Relaxed structures from a DFT study of Fe on Zn's site at the perfect screw dislocation in ZnSe (F-43m)

They can include metastable forms and reference structures, such as a clean host or a free molecule. Learned potentials proposed many of the starting structures, and made any amorphous part.

The defect in the dipole's cell (FeSe288Zn287, charge -2, net moment 3.8 μB), relaxed in r2SCAN:
576
Lattice="21.2817 -19.6264 2.0022 20.5827 19.6264 -2.0039 0 0 16.0278" pbc="T T T"
Zn 30.058 10.238 -0.961
Se 13.793 9.335 -0.812
Se 27.718 9.485 -0.759
Zn 13.808 6.883 -0.694
Se 25.412 6.184 -0.559
Se 20.759 9.393 -0.565
Zn 16.107 10.157 -0.649
Zn 23.068 10.235 -0.596
Se 16.104 12.606 -0.648
Zn 25.375 13.525 -0.628
Se 18.461 6.091 -0.524
Zn 20.767 6.938 -0.494
Se 23.063 12.691 -0.545
Zn 18.407 13.448 -0.537
Zn 25.431 3.73 -0.371
Se 18.39 15.897 -0.398
Zn 20.683 16.747 -0.362
Se 23.134 2.878 -0.288
Zn 18.487 3.638 -0.341
Se 20.605 19.195 -0.096
Zn 23.229 0.434 0.04
Se 20.947 -0.431 0.051
Se 27.847 -0.377 0.136
Zn 16.346 0.345 0.055
Se 14.083 -0.51 0.159
Zn 21.035 -2.878 0.322
Se 5.66 2.922 0.307
Se 25.693 -3.649 0.42
Zn 35.896 3.581 0.448
Zn 14.106 -2.93 0.537
Zn 28.015 -2.815 0.517
Zn 30.115 0.608 0.511
Zn 7.931 3.799 0.581
Se 33.607 2.728 0.661
Se 7.963 6.226 0.711
Se 30.399 -6.941 0.801
Zn 11.802 -6.167 0.908
Se 11.799 -3.729 0.935
Zn 31.241 6.947 0.901
Se 32.74 -3.752 1.041
Se 10.296 9.392 0.953
Se 31.228 9.408 1.008
Zn 32.737 -6.177 1.061
Zn 10.311 6.94 1.057
Se 9.466 -6.931 1.158
Se 28.884 6.274 1.213
Zn 12.627 10.169 1.164
Se 12.679 2.725 1.316
Zn 28.879 3.845 1.272
Se 14.971 6.048 1.342
Zn 26.554 10.276 1.274
Zn 14.932 13.424 1.345
Zn 7.102 -2.852 1.425
Zn 24.248 6.986 1.448
Se 17.276 9.345 1.369
Se 24.242 9.441 1.4
Zn 19.584 10.189 1.435
Se 26.554 12.731 1.352
Se 4.773 -3.642 1.538
Zn 35.027 -2.917 1.454
Zn 14.983 3.581 1.526
Se 21.941 6.14 1.519
Zn 17.281 6.889 1.459
Se 19.58 12.643 1.464
Zn 21.885 13.487 1.472
Se 26.607 2.908 1.622
Se 21.863 15.941 1.621
Se 19.672 2.832 1.693
Zn 21.968 3.687 1.698
Se 35.011 -0.504 1.849
Se 6.891 -0.375 1.814
Zn 37.266 0.343 1.916
Zn 2.296 0.437 1.909
Zn 19.791 0.391 2.031
Se 17.513 -0.472 2.081
Se 24.366 -0.392 2.078
Zn 12.79 0.289 2.07
Zn 26.653 0.446 2.072
Zn 8.996 0.635 2.241
Se 20.019 -16.794 2.274
Zn 22.305 -15.935 2.261
Se 22.206 -3.687 2.346
Zn 4.484 3.746 2.324
Se 22.286 -13.486 2.442
Zn 17.568 -2.917 2.361
Zn 24.512 -2.836 2.389
Se 37.12 2.782 2.395
Zn 17.623 -12.737 2.51
Zn 24.585 -12.635 2.502
Zn 19.93 -9.436 2.531
Se 19.927 -6.983 2.507
Zn 22.233 -6.137 2.493
Se 15.275 -3.76 2.533
Se 15.319 -13.574 2.63
Se 17.624 -10.279 2.603
Se 24.587 -10.186 2.558
Se 26.898 -6.904 2.608
Zn 15.284 -6.203 2.634
Se 29.221 -3.645 2.581
Se 9.142 3.008 2.609
Zn 26.899 -9.35 2.682
Zn 32.441 3.638 2.728
Zn 12.974 -9.449 2.808
Zn 29.227 -6.092 2.763
Se 12.968 -7 2.882
Se 31.727 -0.536 2.935
Se 32.418 6.11 2.858
Zn 31.57 -2.915 3.015
Zn 10.649 -2.85 2.967
Zn 30.058 10.235 3.048
Se 33.902 -7.014 3.099
Fe 29.79 0.7 3.061
Se 11.479 6.087 3.108
Zn 8.302 -6.092 3.2
Se 10.778 -0.45 3.225
Se 30.074 3.066 3.235
Zn 11.525 3.628 3.224
Se 13.792 9.336 3.197
Zn 13.808 6.883 3.313
Zn 27.722 7.021 3.256
Se 27.723 9.472 3.259
Se 8.305 -3.628 3.371
Se 25.417 6.182 3.449
Se 20.759 9.393 3.442
Zn 16.107 10.158 3.358
Zn 23.068 10.235 3.412
Se 16.103 12.607 3.359
Zn 25.375 13.525 3.38
Se 36.208 -3.763 3.458
Se 18.461 6.092 3.483
Zn 20.767 6.939 3.512
Se 23.063 12.691 3.463
Zn 18.406 13.449 3.47
Zn 38.495 -2.914 3.619
Zn 3.582 -2.846 3.575
Se 16.192 2.78 3.583
Zn 25.439 3.728 3.603
Se 18.389 15.898 3.609
Zn 20.682 16.748 3.646
Se 23.141 2.878 3.721
Zn 18.487 3.638 3.666
Se 38.451 -0.47 3.897
Se 3.463 -0.394 3.88
Zn 40.72 0.392 3.938
Zn 5.719 0.501 3.867
Se 20.606 19.196 3.913
Zn 33.728 0.305 3.98
Se 20.946 -0.43 4.064
Se 27.834 -0.365 4.107
Zn 16.346 0.346 4.063
Zn 23.226 0.435 4.053
Se 23.485 -16.749 4.242
Se 14.083 -0.51 4.167
Zn 18.824 -15.987 4.31
Zn 21.035 -2.877 4.329
Se 5.66 2.923 4.315
Se 18.738 -3.728 4.375
Se 25.702 -3.644 4.422
Zn 35.9 3.583 4.45
Se 18.808 -13.533 4.493
Se 25.761 -13.438 4.506
Zn 21.108 -12.685 4.456
Se 21.106 -10.232 4.531
Se 23.411 -6.934 4.509
Zn 18.758 -6.177 4.509
Zn 14.106 -2.931 4.545
Zn 28.027 -2.799 4.507
Zn 16.457 -9.465 4.622
Zn 23.413 -9.385 4.554
Se 16.454 -7.015 4.627
Zn 25.723 -6.092 4.586
Zn 7.931 3.8 4.588
Zn 14.155 -12.732 4.664
Zn 28.065 -12.6 4.697
Se 28.072 -10.159 4.707
Se 33.598 2.743 4.653
Se 7.963 6.227 4.719
Se 14.143 -10.275 4.785
Se 30.4 -6.939 4.808
Zn 30.407 -9.388 4.922
Zn 11.802 -6.168 4.916
Se 11.799 -3.729 4.943
Zn 31.242 6.932 4.906
Se 10.296 9.393 4.961
Se 31.226 9.393 5.016
Zn 32.741 -6.18 5.079
Se 32.739 -3.755 5.065
Zn 10.311 6.941 5.064
Se 9.467 -6.934 5.167
Se 28.9 6.204 5.23
Zn 12.628 10.168 5.175
Se 12.679 2.726 5.324
Zn 28.885 3.752 5.299
Se 14.97 6.049 5.35
Zn 26.555 10.274 5.282
Zn 7.102 -2.853 5.433
Se 17.276 9.345 5.376
Se 24.242 9.438 5.408
Zn 19.584 10.19 5.442
Se 26.554 12.729 5.36
Zn 14.934 13.422 5.354
Se 4.773 -3.642 5.546
Zn 35.034 -2.926 5.453
Zn 14.983 3.582 5.533
Se 21.941 6.141 5.526
Zn 17.281 6.89 5.465
Zn 24.248 6.983 5.454
Se 19.579 12.644 5.471
Zn 21.884 13.487 5.479
Se 26.6 2.913 5.627
Se 21.862 15.941 5.629
Se 19.675 2.833 5.701
Zn 21.97 3.689 5.703
Se 6.89 -0.376 5.822
Se 35.034 -0.513 5.867
Zn 37.284 0.346 5.928
Zn 2.296 0.438 5.916
Zn 19.789 0.391 6.042
Zn 26.663 0.477 6.039
Se 17.513 -0.473 6.09
Se 24.387 -0.393 6.088
Zn 12.79 0.289 6.078
Zn 8.995 0.635 6.248
Se 20.021 -16.792 6.281
Zn 22.307 -15.933 6.267
Zn 4.484 3.747 6.331
Se 22.288 -13.483 6.449
Se 22.212 -3.684 6.353
Zn 17.567 -2.918 6.369
Zn 24.52 -2.84 6.39
Se 37.12 2.784 6.399
Zn 17.624 -12.736 6.517
Zn 24.587 -12.631 6.509
Zn 19.931 -9.435 6.539
Se 19.93 -6.981 6.515
Zn 22.235 -6.135 6.499
Se 15.274 -3.762 6.54
Se 15.318 -13.572 6.635
Se 17.625 -10.278 6.611
Se 24.59 -10.182 6.565
Se 26.905 -6.894 6.614
Zn 15.282 -6.205 6.642
Se 29.237 -3.622 6.585
Se 9.142 3.009 6.616
Zn 26.902 -9.342 6.689
Zn 12.972 -9.455 6.816
Zn 29.235 -6.075 6.767
Se 31.759 -0.481 6.83
Zn 32.449 3.611 6.752
Se 12.966 -7.005 6.89
Se 32.408 6.082 6.868
Zn 10.648 -2.851 6.974
Zn 31.582 -2.867 7.038
Se 33.904 -7.016 7.115
Se 11.478 6.087 7.115
Zn 30.058 10.229 7.054
Zn 8.301 -6.094 7.208
Se 10.777 -0.451 7.232
Zn 11.524 3.629 7.231
Se 13.792 9.337 7.207
Se 30.067 2.997 7.314
Zn 13.807 6.884 7.321
Zn 27.729 7.006 7.253
Se 27.725 9.458 7.261
Se 8.305 -3.63 7.378
Se 20.759 9.393 7.448
Zn 16.107 10.157 7.365
Zn 23.068 10.234 7.418
Se 16.103 12.606 7.368
Zn 25.374 13.524 7.386
Se 36.207 -3.764 7.467
Se 18.461 6.092 7.489
Se 25.418 6.181 7.457
Zn 20.766 6.939 7.519
Se 23.063 12.69 7.469
Zn 18.406 13.448 7.478
Zn 38.494 -2.916 7.627
Zn 3.582 -2.846 7.583
Se 16.192 2.78 7.589
Zn 25.436 3.732 7.62
Se 18.388 15.898 7.618
Zn 29.919 0.623 7.661
Se 23.143 2.877 7.727
Zn 18.487 3.638 7.673
Zn 20.681 16.748 7.653
Se 38.454 -0.471 7.912
Se 3.462 -0.393 7.888
Zn 40.723 0.393 7.948
Zn 5.718 0.501 7.875
Se 20.604 19.196 7.924
Zn 33.723 0.282 7.991
Se 20.954 -0.43 8.071
Se 27.816 -0.378 8.127
Zn 16.346 0.345 8.072
Zn 23.236 0.435 8.06
Se 23.486 -16.748 8.25
Se 14.083 -0.511 8.175
Zn 18.826 -15.985 8.316
Zn 21.038 -2.877 8.337
Se 5.66 2.923 8.322
Se 18.74 -3.728 8.382
Se 25.709 -3.638 8.431
Se 18.809 -13.531 8.5
Se 25.762 -13.436 8.513
Zn 21.109 -12.683 8.463
Se 21.108 -10.23 8.538
Se 23.414 -6.931 8.516
Zn 18.757 -6.178 8.516
Zn 28.045 -2.841 8.534
Zn 35.907 3.581 8.459
Zn 16.453 -9.47 8.629
Zn 23.415 -9.383 8.561
Se 16.452 -7.018 8.634
Zn 25.728 -6.092 8.594
Zn 14.105 -2.932 8.552
Zn 7.931 3.801 8.595
Zn 14.148 -12.746 8.672
Zn 28.066 -12.597 8.704
Se 28.073 -10.155 8.713
Se 33.607 2.732 8.674
Se 7.964 6.228 8.725
Se 14.138 -10.287 8.792
Se 30.399 -6.933 8.814
Zn 30.407 -9.383 8.928
Zn 11.801 -6.171 8.923
Se 11.798 -3.732 8.95
Zn 31.245 6.928 8.918
Se 10.295 9.395 8.967
Se 31.226 9.389 9.023
Zn 32.737 -6.172 9.087
Se 32.735 -3.742 9.077
Zn 10.312 6.942 9.071
Se 9.466 -6.939 9.173
Se 28.899 6.213 9.243
Zn 12.625 10.176 9.182
Se 12.679 2.725 9.33
Zn 26.556 10.268 9.284
Zn 7.101 -2.853 9.439
Zn 28.875 3.777 9.356
Se 14.971 6.047 9.356
Se 17.276 9.345 9.383
Se 24.242 9.437 9.413
Zn 19.584 10.189 9.449
Se 26.554 12.725 9.364
Zn 14.933 13.421 9.362
Zn 35.035 -2.93 9.465
Zn 14.982 3.581 9.54
Se 21.941 6.139 9.532
Zn 17.28 6.889 9.472
Zn 24.247 6.983 9.462
Se 19.58 12.643 9.478
Zn 21.885 13.486 9.485
Se 4.772 -3.643 9.552
Se 26.596 2.919 9.647
Se 21.863 15.94 9.635
Se 19.675 2.832 9.707
Zn 21.97 3.688 9.711
Se 6.89 -0.376 9.828
Se 35.026 -0.516 9.878
Zn 37.279 0.348 9.938
Zn 2.295 0.438 9.925
Zn 19.794 0.391 10.049
Se 17.516 -0.473 10.096
Se 24.4 -0.392 10.096
Zn 12.789 0.288 10.084
Zn 26.667 0.496 10.092
Se 20.02 -16.792 10.288
Zn 22.307 -15.932 10.274
Zn 8.995 0.635 10.254
Zn 4.484 3.747 10.338
Se 22.216 -3.682 10.36
Zn 17.567 -2.918 10.375
Zn 24.524 -2.841 10.403
Se 37.119 2.783 10.411
Se 22.288 -13.483 10.456
Zn 17.623 -12.736 10.524
Zn 24.587 -12.63 10.516
Zn 19.93 -9.434 10.545
Se 19.931 -6.981 10.521
Zn 22.237 -6.134 10.507
Se 15.274 -3.763 10.547
Se 15.317 -13.575 10.644
Se 17.624 -10.279 10.617
Se 24.591 -10.181 10.572
Se 26.905 -6.893 10.623
Zn 15.282 -6.207 10.648
Se 29.239 -3.624 10.608
Se 9.142 3.008 10.623
Zn 26.903 -9.342 10.697
Zn 12.972 -9.458 10.823
Zn 29.236 -6.081 10.779
Se 31.725 -0.46 10.848
Zn 32.45 3.615 10.778
Se 12.966 -7.007 10.896
Se 32.408 6.084 10.88
Zn 10.648 -2.852 10.981
Se 33.898 -7.005 11.125
Zn 31.585 -2.856 11.054
Se 11.478 6.087 11.121
Zn 30.057 10.23 11.061
Zn 8.3 -6.096 11.214
Se 10.776 -0.451 11.239
Zn 11.524 3.628 11.237
Se 13.793 9.335 11.209
Se 30.071 3.002 11.347
Zn 13.808 6.882 11.326
Zn 27.724 7.011 11.27
Se 27.723 9.462 11.267
Se 8.304 -3.631 11.384
Zn 16.108 10.157 11.373
Zn 23.067 10.235 11.424
Se 16.105 12.605 11.374
Zn 25.373 13.526 11.389
Se 36.205 -3.767 11.477
Se 18.46 6.091 11.495
Se 25.415 6.182 11.465
Zn 20.765 6.938 11.525
Se 20.758 9.393 11.455
Se 23.063 12.69 11.475
Zn 18.407 13.447 11.484
Zn 38.492 -2.916 11.636
Zn 3.581 -2.845 11.588
Se 16.191 2.779 11.595
Zn 25.431 3.734 11.649
Se 18.389 15.896 11.624
Se 23.139 2.875 11.735
Zn 18.486 3.638 11.678
Zn 20.682 16.747 11.66
Zn 29.933 0.637 11.803
Se 38.442 -0.473 11.923
Se 3.463 -0.393 11.894
Zn 5.719 0.501 11.881
Se 20.605 19.195 11.927
Zn 33.719 0.304 11.982
Zn 40.714 0.39 11.957
Se 20.96 -0.429 12.077
Zn 16.345 0.345 12.076
Zn 23.245 0.433 12.077
Se 14.082 -0.512 12.18
Se 27.817 -0.377 12.15
Se 23.485 -16.748 12.256
Zn 18.826 -15.986 12.324
Zn 21.038 -2.876 12.344
Se 5.66 2.923 12.328
Se 18.74 -3.728 12.388
Se 25.707 -3.638 12.443
Se 18.808 -13.532 12.507
Se 25.762 -13.437 12.52
Zn 21.108 -12.684 12.47
Se 21.107 -10.231 12.545
Se 23.414 -6.931 12.523
Zn 18.757 -6.178 12.523
Zn 35.895 3.58 12.472
Zn 16.452 -9.47 12.636
Zn 23.414 -9.383 12.569
Se 16.452 -7.018 12.641
Zn 25.727 -6.091 12.604
Zn 14.104 -2.932 12.558
Zn 28.043 -2.844 12.561
Zn 7.93 3.8 12.602
Zn 14.148 -12.746 12.682
Zn 28.066 -12.597 12.711
Se 28.073 -10.155 12.721
Se 33.6 2.735 12.697
Se 7.963 6.226 12.732
Se 14.138 -10.287 12.799
Se 30.398 -6.934 12.824
Zn 30.408 -9.384 12.936
Zn 11.801 -6.171 12.929
Zn 31.239 6.932 12.932
Se 11.798 -3.732 12.956
Se 10.296 9.392 12.973
Se 31.226 9.393 13.03
Zn 32.73 -6.154 13.097
Se 32.721 -3.719 13.097
Zn 10.311 6.94 13.078
Se 9.466 -6.938 13.179
Zn 12.627 10.169 13.184
Se 12.679 2.725 13.337
Se 28.894 6.217 13.253
Zn 26.55 10.281 13.285
Zn 7.101 -2.853 13.445
Zn 28.886 3.776 13.408
Se 14.971 6.047 13.363
Se 17.277 9.344 13.39
Se 24.24 9.44 13.419
Se 26.553 12.734 13.369
Zn 14.933 13.426 13.368
Zn 35.029 -2.929 13.472
Zn 14.983 3.581 13.546
Se 21.938 6.14 13.538
Zn 17.281 6.889 13.479
Zn 24.243 6.985 13.471
Zn 19.585 10.189 13.456
Se 19.581 12.643 13.485
Zn 21.886 13.486 13.492
Se 4.772 -3.641 13.557
Se 21.863 15.94 13.642
Se 19.671 2.832 13.712
Se 26.596 2.917 13.658
Zn 21.966 3.688 13.718
Se 6.891 -0.376 13.834
Se 34.995 -0.519 13.879
Zn 37.253 0.343 13.948
Zn 2.296 0.437 13.93
Se 17.513 -0.473 14.101
Se 24.412 -0.386 14.107
Zn 12.79 0.289 14.091
Zn 19.789 0.39 14.051
Zn 26.7 0.493 14.14
Se 20.019 -16.794 14.295
Zn 22.306 -15.934 14.281
Zn 8.996 0.635 14.261
Zn 4.483 3.746 14.344
Se 22.213 -3.682 14.366
Zn 17.567 -2.918 14.381
Zn 24.519 -2.834 14.414
Se 37.117 2.78 14.418
Se 22.287 -13.484 14.462
Zn 17.622 -12.737 14.532
Zn 24.586 -12.632 14.522
Se 19.929 -6.982 14.528
Zn 22.235 -6.134 14.514
Se 17.624 -10.28 14.624
Se 24.59 -10.183 14.579
Zn 19.929 -9.435 14.552
Se 26.905 -6.895 14.631
Se 15.274 -3.762 14.553
Se 29.241 -3.625 14.619
Se 9.142 3.008 14.63
Se 15.316 -13.576 14.652
Zn 26.902 -9.343 14.704
Zn 15.282 -6.206 14.655
Zn 12.972 -9.456 14.831
Zn 29.234 -6.075 14.788
Zn 32.375 3.618 14.817
Se 12.966 -7.005 14.903
Se 31.595 -0.385 14.946
Se 32.408 6.091 14.888
Zn 10.648 -2.85 14.987
Se 33.905 -7.015 15.117
Zn 31.58 -2.78 15.068
Se 11.479 6.086 15.129
Zn 8.301 -6.092 15.219
Se 10.777 -0.45 15.245
Zn 11.525 3.628 15.244
Se 30.06 2.925 15.347
Zn 27.711 7.04 15.259
Se 8.305 -3.628 15.391
Se 36.204 -3.762 15.483
Zn 38.493 -2.917 15.64
Zn 3.582 -2.846 15.596
Se 16.191 2.78 15.603
Se 38.446 -0.473 15.919
Se 3.463 -0.394 15.901
Zn 5.719 0.501 15.888
Zn 33.673 0.25 15.98
Zn 40.716 0.391 15.959
Se 23.484 -16.749 16.263
Zn 18.823 -15.99 16.331
Se 18.737 -3.729 16.395
Se 18.807 -13.535 16.513
Se 25.761 -13.438 16.527
Zn 21.107 -12.686 16.476
Se 23.408 -6.937 16.529
Zn 18.756 -6.179 16.53
Se 21.105 -10.234 16.551
Zn 16.453 -9.47 16.643
Zn 23.411 -9.387 16.575
Se 16.452 -7.018 16.648
Zn 25.72 -6.097 16.609
Zn 14.146 -12.745 16.689
Zn 28.065 -12.6 16.717
Se 28.072 -10.159 16.727
Se 14.139 -10.285 16.806
Zn 30.407 -9.389 16.942
